First-principles data

Compound; Case; Functional; Remark; d_min(Al–O) [Å]; Maximum Al–O bond length [Å]; r(Al_surf–F_ads) [Å]
bare, unpassivated (0001) surface of the α polymorph of Al2O3; "surface Al atom (bonded to 3 O, and to F of the adsorbate; 0.7 Å above the adsorbate-free surface's top heavy atom; one of 2 alike) beside reacted MoF6 (split into F4Mo (on Al and O) and 2 × F (on Al)), adsorbate coverage of 0.73 per nm²"; r2SCAN+rVV10; other products may be lower; 1.70; 2.03; 1.64